At the harmonic transition-state theory on optB88-vdW//rev-vdW-DF2 level, the reaction AlH(hfac)* → Al(hfac)* + H* on Al/Cu-terminated η2-CuAl(001) (axes b < c < a) (hfac: hexafluoroacetylacetonate) (remark: the same calculation in rev-vdW-DF2 missed its lab check on barriers) shows a 200 °C forward rate constant, log10(k/s⁻¹) of 0.5, a 300 °C forward rate constant, log10(k/s⁻¹) of 2.8, a 400 °C forward rate constant, log10(k/s⁻¹) of 4.4 and a log10 of the backward rate constant in site⁻¹ s⁻¹ at 300 °C and unit coverages of 7.0.

At the LC-ωPBE-D3(BJ)/SMD//B3LYP-D4 level, the reaction H2O + SiF3(CH2OH) → CH3OH + SiF3(OH) in aqueous solution (pure water as a continuum only, non-dissociated solutes at 1 mol/L) (remark: checked against only a few measurements) shows a Gibbs free energy of reaction at 25 °C of -106.0 kJ mol⁻¹.

According to r2SCAN meta-GGA, O-vacancy defect near the interface of an amorphous HfO2 film on amorphous SiO2 (model #2) (within non-crystalline HfO2, 0.3 Å from interface no. 1) (remark: one site in one model; a metastable level in HSE06; the same calculation in HSE06 missed its lab check) has a (+1/0) charge transition level above the a-HfO2 VBM of 1.92 eV.

At the r2SCAN on HSE06 geometries level, a nearest-neighbor C(O)–Sn(Hf) pair in monoclinic HfO2 (charge +1, spin 1/2, on the O site with 3 Hf at a mean 2.08 Å, about C1 symmetry, nucleus: O with 4 Hf at 2.11 to 2.25 Å, 2.7 Å from the atom with the most spin) (remark: this charge is never the stable one) shows a ¹⁷O quadrupole coupling constant of -0.76 MHz and a net spin within the atom's Voronoi cell of 0.021 electrons.

According to HSE06 (relaxed in HSE06), the F dopant at the O site of amorphous Ga-Zn-O with cation ratio Ga:Zn = 2:1 (site-averaged) (remark: a learned potential made the glass; not checked against measurements; a lower hop is often missed; one hop doesn't show how mobile it is) has a minimum single-hop activation energy for F migration, q = +1 of 1.57 eV.

At the rev-vdW-DF2 level, the reaction SiH2Cl2* → SiH2Cl* + Cl* on Si-terminated PtSi(011) (axes b < a < c) precovered with 3.8 CH2CHCH2 per nm² (supercell area of 1.58 nm²) (remark: the barrier may be too high, as the path starts above the reactants' lowest state; the layer rearranges into a higher form than its reference, and a lower one may exist) shows a transition-state Cl–Si bond length for the bond being broken of 2.34 Å, an imaginary frequency of the transition state (magnitude, rigid slab) of 177 cm^-1, a transition-state net Bader charge of the adsorbate of -0.22 e and a zero-point energy correction to the forward activation energy of -0.04 eV.

According to HSE06 hybrid DFT, the arsenic vacancy with an added hydrogen atom near the interface of Al2O3 deposited on cation-terminated In0.5Ga0.5As(001) (depth 2.0 Å in In0.5Ga0.5As from interface 1, upper cation-terminated In0.5Ga0.5As(001)/Al2O3 interface) (remark: one site in one model; the passivant doesn't stay bonded at the defect) has a total spin moment in charge state -2 of 0.00 μB, a d(H–O), shortest bond of the H atom, q = -2 of 0.974 Å and an intrinsic atomic orbital charge, H atom, q = -2 of 0.37 e.

At the HSE06 hybrid DFT level, a nearest-neighbor B(Si)–v(Si) pair in zinc blende SiC (lowest-energy structure taken separately for each charge) (remark: the spin is unsure; the pair may not be bound; not checked against measurements) shows a (-1/-2) thermodynamic transition level above the valence band edge of 1.85 eV, a dε(-1/-2)/dP, referenced to the VBM of -2 meV/GPa and a pressure coefficient of EC − ε(-1/-2) of 0 meV/GPa.